Computed values

With ωB97M(2)//PBE0-D3(BJ), we obtain for the gas-phase reaction S(NMe2) → S + NMe2 (remark: not checked against measurements) a BDE_298 of 316.9 kJ mol⁻¹.
Calculations on the gas-phase reaction Cr(CO)5(thf) → Cr(CO)5 + THF (thf: tetrahydrofuran) with PBE0-D3(BJ) (remark: this method missed its lab check) yield a BDE_298 of 96.3 kJ mol⁻¹ and a reaction entropy change at 298 K, 1 bar of 164 J/(mol K).
With PBE0-D3(BJ), we obtain for the gas-phase reaction AlFCl2 → AlFCl + Cl (remark: not checked against measurements) a BDE_298 of 470.5 kJ mol⁻¹ and a reaction entropy change at 298 K, 1 bar of 138 J/(mol K).
Calculations on the gas-phase reaction AsH2Et → AsH2 + Et with CCSD(T)//PBE0-D3(BJ) yield a BDE_298 of 254.8 kJ mol⁻¹.
Calculations on the gas-phase reaction MoCl5(NEt2) → MoCl5 + NEt2 with r2SCAN-D4//PBE0-D3(BJ) (remark: not checked against measurements; the program warned about an electronic state) yield a BDE_298 of 145.4 kJ mol⁻¹.
Calculations on the gas-phase reaction Cu(hfac)(N2) → Cu(hfac) + N2 (hfac: hexafluoroacetylacetonato) with ωB97M-V//PBE0-D3(BJ) (remark: this method missed its lab check) yield a BDE_298 of 67.5 kJ mol⁻¹, a ΔGr at 298 K and 1 bar of 27 kJ mol⁻¹, a ΔGr at 500 K and 1 bar of -2 kJ mol⁻¹ and a ΔGr at 700 K and 1 bar of -30 kJ mol⁻¹.
With ωB97M(2)//PBE0-D3(BJ), we obtain for the gas-phase reaction In(CH2SiMe3)Cl2 → InCl2 + CH2SiMe3 (remark: not checked against measurements) a BDE_298 of 277.1 kJ mol⁻¹.
With ωB97M(2)//PBE0-D3(BJ), we obtain for the gas-phase reaction ZrCl(OMe)3 → ZrCl(OMe)2 + OMe (remark: not checked against measurements) a BDE_298 of 474.5 kJ mol⁻¹.
With r2SCAN-D4//PBE0-D3(BJ), we obtain for the gas-phase reaction AlMe2Cl(NH2Me) → AlMe2Cl + MeNH2 (remark: this method missed its lab check) a BDE_298 of 130.1 kJ mol⁻¹.
Calculations on the gas-phase reaction SeCl(hmds) → SeCl + hmds (hmds: bis(trimethylsilyl)amido) with ωB97M(2)//PBE0-D3(BJ) (remark: not checked against measurements) yield a BDE_298 of 289.9 kJ mol⁻¹.
Calculations on the gas-phase reaction Cd(OEt)2 → Cd(OEt) + OEt with CCSD(T)//PBE0-D3(BJ) (remark: not checked against measurements) yield a BDE_298 of 288.7 kJ mol⁻¹.
Calculations on the gas-phase reaction RhCp(CO)(N2) → RhCp(N2) + CO with ωB97M(2)//PBE0-D3(BJ) (remark: not checked against measurements) yield a BDE_298 of 232.5 kJ mol⁻¹.
With ωB97M-V//PBE0-D3(BJ), we obtain for the gas-phase reaction La(OAc)3 → La(OAc)2 + OAc (remark: not checked against measurements; the functionals disagree widely) a BDE_298 of 593.4 kJ mol⁻¹, a ΔGr at 298 K and 1 bar of 543 kJ mol⁻¹, a ΔGr at 500 K and 1 bar of 505 kJ mol⁻¹ and a ΔGr at 700 K and 1 bar of 467 kJ mol⁻¹.
Calculations on the gas-phase reaction CF2 → CF + F with ωB97M-V//PBE0-D3(BJ) yield a BDE_298 of 522.0 kJ mol⁻¹, a ΔGr at 298 K and 1 bar of 483 kJ mol⁻¹, a ΔGr at 500 K and 1 bar of 456 kJ mol⁻¹ and a ΔGr at 700 K and 1 bar of 428 kJ mol⁻¹.
Calculations on the gas-phase reaction HfH2 → HfH + H with CCSD(T)//PBE0-D3(BJ) (remark: not checked against measurements; spin-orbit coupling is treated only roughly) yield a BDE_298 of 296.3 kJ mol⁻¹.
Calculations on the gas-phase reaction BiCl2(OH) → BiCl2 + OH with r2SCAN-D4//PBE0-D3(BJ) (remark: not checked against measurements) yield a BDE_298 of 300.9 kJ mol⁻¹.
Calculations on the gas-phase reaction BCl(OiPr)2 → BCl(OiPr) + OiPr with CCSD(T)//PBE0-D3(BJ) (remark: not checked against measurements) yield a BDE_298 of 570.1 kJ mol⁻¹.
With ωB97M-V//PBE0-D3(BJ), we obtain for the gas-phase reaction Sb(OSiMe3)3 → Sb(OSiMe3)2 + OSiMe3 (remark: not checked against measurements) a BDE_298 of 400.7 kJ mol⁻¹, a ΔGr at 298 K and 1 bar of 337 kJ mol⁻¹, a ΔGr at 500 K and 1 bar of 291 kJ mol⁻¹ and a ΔGr at 700 K and 1 bar of 246 kJ mol⁻¹.
With ωB97M(2)//PBE0-D3(BJ), we obtain for the gas-phase reaction YCp3(AsH3) → YCp3 + AsH3 (remark: not checked against measurements) a BDE_298 of 41.4 kJ mol⁻¹.
Calculations on the gas-phase reaction Zn(thd)2 → Zn(thd) + thd (thd: 2,2,6,6-tetramethyl-3,5-heptanedionato) with PBE0-D3(BJ) (remark: not checked against measurements) yield a BDE_298 of 415.0 kJ mol⁻¹ and a reaction entropy change at 298 K, 1 bar of 237 J/(mol K).
With r2SCAN-D4//PBE0-D3(BJ), we obtain for the gas-phase reaction Hf(SiMe3)4 → Hf(SiMe3)3 + SiMe3 (remark: not checked against measurements) a BDE_298 of 240.7 kJ mol⁻¹.
With r2SCAN-D4//PBE0-D3(BJ), we obtain for the gas-phase reaction ScCp2(SiMe3) → ScCp2 + SiMe3 (remark: not checked against measurements) a BDE_298 of 203.1 kJ mol⁻¹.
Calculations on the gas-phase reaction Mn(allyl)2 → Mn(allyl) + allyl with r2SCAN-D4//PBE0-D3(BJ) (remark: not checked against measurements; a ground state's spin is unsure) yield a BDE_298 of 224.2 kJ mol⁻¹.
With CCSD(T)//PBE0-D3(BJ), we obtain for the gas-phase reaction PtF5 → PtF4 + F (remark: not checked against measurements; spin-orbit coupling is treated only roughly; the program warned about an electronic state) a BDE_298 of 152.2 kJ mol⁻¹.
Calculations on the gas-phase reaction SiH3(CF3) → SiH3 + CF3 with PBE0-D3(BJ) yield a BDE_298 of 333.7 kJ mol⁻¹ and a reaction entropy change at 298 K, 1 bar of 169 J/(mol K).
Calculations on the gas-phase reaction SnCl3(OtBu) → SnCl3 + OtBu with ωB97M(2)//PBE0-D3(BJ) (remark: not checked against measurements) yield a BDE_298 of 324.0 kJ mol⁻¹.
Calculations on the gas-phase reaction Co(SiH3)(CO)4 → Co(CO)4 + SiH3 with PBE0-D3(BJ) (remark: not checked against measurements) yield a BDE_298 of 226.8 kJ mol⁻¹ and a reaction entropy change at 298 K, 1 bar of 180 J/(mol K).
With ωB97M-V//PBE0-D3(BJ) in PySCF, we obtain for the gas-phase reaction ReCp(CO)2(PMe3) → ReCp(CO)(PMe3) + CO (remark: not checked against measurements; a ground state's spin is unsure) a BDE_298 of 290.3 kJ mol⁻¹.
Calculations on the gas-phase reaction WO3 → WO2 + O with r2SCAN-D4//PBE0-D3(BJ) (remark: not checked against measurements) yield a BDE_298 of 611.2 kJ mol⁻¹.
With r2SCAN-D4//PBE0-D3(BJ), we obtain for the gas-phase reaction SnH2Et2 → SnH2Et + Et a BDE_298 of 240.5 kJ mol⁻¹.
Calculations on the gas-phase reaction InH2(hmds) → InH2 + hmds (hmds: bis(trimethylsilyl)amido) with CCSD(T)//PBE0-D3(BJ) (remark: not checked against measurements) yield a BDE_298 of 354.7 kJ mol⁻¹.
Calculations on the gas-phase reaction ZrCl4(PMe3) → ZrCl4 + PMe3 with ωB97M-V//PBE0-D3(BJ) (remark: not checked against measurements) yield a BDE_298 of 97.3 kJ mol⁻¹, a ΔGr at 298 K and 1 bar of 51 kJ mol⁻¹, a ΔGr at 500 K and 1 bar of 16 kJ mol⁻¹ and a ΔGr at 700 K and 1 bar of -17 kJ mol⁻¹.